Formula & Space group & System & Theory & DOS within ~0.4 eV of E$_{F}$ [states/eV per atom] \\
\hline
monoclinic LiPdPt$_{3}$ & P2/m & - & optB88-vdW & 0.811 \\
TaWSi4 & C2/m & neutral Ta vacancy, 36-atom cell & PBE & 0.291 \\